{"compound": "BAl3P2As2", "space_group": "Cmm2", "method": "HSE06", "computed smallest direct gap [eV]": 1.539}
{"compound": "K2PdF3Br", "space_group": "Amm2", "method": "WC", "formation energy [eV/atom]": -2.03}